Simulation summary

* Fm3̄m BaO(100) with a C2/m As₂Te₃(100) overlayer: r2SCAN+rVV10 with HSE06 band edges hole barrier from As₂Te₃ into BaO 0.709 eV, electron barrier from BaO into As₂Te₃ -1.85 eV
* Fm3̄m PbSe(100)/P6₃22 BaAl₂O₄(0001) junction, lattice match 2: r2SCAN+rVV10 interface separation energy 0.954 J m-2, minimum atom–atom distance between film and substrate 2.44 Å, interface dipole 0.457 eV
* Si/Si0.9375Ge0.0625 on Si0.5Ge0.5(001): HSE06 + spin-orbit coupling electron barrier from Si into Si₀.₉₃₇₅Ge₀.₀₆₂₅ 0.0466 eV, hole barrier from Si into Si₀.₉₃₇₅Ge₀.₀₆₂₅ -0.0298 eV, computed band gap of Si 0.793 eV, computed band gap of Si₀.₉₃₇₅Ge₀.₀₆₂₅ 0.809 eV
* Fm3̄m AgBr(110)/P2₁/c TaON(111) junction: r2SCAN+rVV10 interface separation energy 0.729 J m-2, minimum atom–atom distance between film and substrate 2.13 Å, interface dipole 0.218 eV
* P6₃/mmc NbSe₂(0001)/Fm3̄m Pb(111) junction: r2SCAN+rVV10 interface separation energy 0.952 J m-2, minimum atom–atom distance between film and substrate 2.96 Å, contact potential difference (CPD) 2.13 eV
* Pm3̄m ZrRh₃(110)/Cc Cu₂SnS₃(010): r2SCAN+rVV10 with HSE06 band edges (remark: this method failed a lab check: a barrier's change between two metals on one substrate) n-SBH -0.0582 eV, p-SBH 0.661 eV
* vertical MoTe₂/MoTeSe heterostructure of monolayers: r2SCAN+rVV10 with HSE06 band edges electron barrier from MoTeSe into MoTe₂ 0.391 eV
* Sc3SbTe2 (space group R-3m): r2SCAN+rVV10 shear modulus G 41 GPa, Young modulus 103 GPa
* I4/mmm MoSi₂(101)/Fd3̄m La₂Hf₂O₇(110) junction: r2SCAN+rVV10 minimum atom–atom distance between film and substrate 1.68 Å, interface dipole 1.93 eV
* R3̄m CaCN₂(011̄2)/Imma Ca₃GeO(121) junction, lattice match 2: r2SCAN+rVV10 interface separation energy 0.763 J m-2, minimum atom–atom distance between film and substrate 2.42 Å, interface dipole -0.294 eV
* Pbam PbZrO₃(001) with a F4̄3m ZnSe(100) overlayer, lattice match 2: r2SCAN+rVV10 with HSE06 band edges hole barrier from ZnSe into PbZrO₃ 0.721 eV, electron barrier from PbZrO₃ into ZnSe -0.471 eV
* Pm3̄m AuZn(110)/P2₁/c As₂Se₃(010) junction: r2SCAN+rVV10 (remark: this method failed a lab check: work of separation) interface separation energy 0.551 J m-2
* Fm-3m ScS(100) on Fd-3m Bi2Sn2O7(110): r2SCAN+rVV10 with HSE06 band edges (remark: this method failed a lab check: a barrier's change between two metals on one substrate) n-SBH 0.383 eV, p-SBH 3.13 eV
* F-43m InAs(110) on F-43m BeSe(110): r2SCAN+rVV10 interface separation energy 0.199 J m-2, minimum atom–atom distance between film and substrate 2.29 Å, interface dipole -0.0918 eV
* F4̄3m ZnTe(100) with a Fm3̄m RbH(100) overlayer: r2SCAN+rVV10 with HSE06 band edges hole barrier from RbH into ZnTe -1.57 eV, electron barrier from ZnTe into RbH 0.299 eV
* Fm3̄m TaC(100)/C2/m Sc₂Si₂O₇(010): r2SCAN+rVV10 with HSE06 band edges (remark: this method failed a lab check: a barrier's change between two metals on one substrate) n-SBH 1.80 eV, p-SBH 4.59 eV
* Pnma SrCaSi(001)/C2/m MgV₂O₆(001) junction: r2SCAN+rVV10 interface separation energy 2.88 J m-2, minimum atom–atom distance between film and substrate 2.19 Å, interface dipole -2.23 eV
* Im3̄m Na(100)/Pm3̄m ScPt₃(100) junction: r2SCAN+rVV10 interface separation energy 1.82 J m-2, minimum atom–atom distance between film and substrate 2.77 Å, contact potential difference (CPD) -2.58 eV
* Fm3̄m Na₂O(110)/Pmc2₁ AlInN₂(100) [wurtzite (11-20)] junction: r2SCAN+rVV10 interface separation energy 1.90 J m-2, minimum atom–atom distance between film and substrate 1.78 Å, interface dipole -2.63 eV
* CaNi₂P₂ (space group I4/mmm, no. 139): DFT (r2SCAN) enthalpy of formation -0.93 eV atom⁻¹
* Fm3̄m Pd(100)/Pnna GeAsSe(001) junction: r2SCAN+rVV10 (remark: this method failed a lab check: work of separation) interface separation energy 1.76 J m-2
* Cu₃SiTe₄ (space group I4̄2m, no. 121): r2SCAN+rVV10 compression modulus 64 GPa
* (301) Hf₂Ti₃BN₄ surface (space group C2/m, no. 12): DFT (r2SCAN) workfunction 2.97 eV
* R-3m Sr2NBr(0001) on Fm-3m CaS(100): r2SCAN+rVV10 interface separation energy 0.249 J m-2, minimum atom–atom distance between film and substrate 2.98 Å, interface dipole -0.204 eV
* Ca₀.₉Al₀.₁O₁.₀₅/GaN stack: dielectric-dependent PBE0 (remark: a learned potential made the glass) computed dielectric film band gap (Eg) 5.30 eV
* Fm3̄m Co₂MnGe(100)/P4/nmm LaCuOSe(102) junction: r2SCAN+rVV10 (remark: this method failed a lab check: work of separation) interface separation energy 1.68 J m-2
* TaSi2 on Ga2AsP(001): DFT (r2SCAN) γ_int 1.64 J m-2
* Pm-3m HoHg(110) on Ama2 Sr2GeSe4(010): r2SCAN+rVV10 (remark: this method failed a lab check: work of separation) interface separation energy 1.91 J m-2
* Y₂Si (space group I4/mmm, no. 139), partner: MgO(001), face: (0 0 1): DFT (r2SCAN) r2SCAN-calculated adhesion work W_adh at the interface with MgO(001) 0.53 J m-2
* P21/c XeF4(10-2) on Pnma LaScO3(100): r2SCAN+rVV10 interface separation energy 1.77 J m-2, minimum atom–atom distance between film and substrate 1.97 Å, interface dipole 1.76 eV
* P2/c InNbO₄(110) with a P6̄2m NaO(101̄0) overlayer: r2SCAN+rVV10 with HSE06 band edges hole barrier from NaO into InNbO₄ 2.98 eV, electron barrier from InNbO₄ into NaO 2.08 eV
* Fddd TiGe₂(111)/Pbcn W₂C(111) junction: r2SCAN+rVV10 interface separation energy 3.43 J m-2, minimum atom–atom distance between film and substrate 2.55 Å, contact potential difference (CPD) 0.0702 eV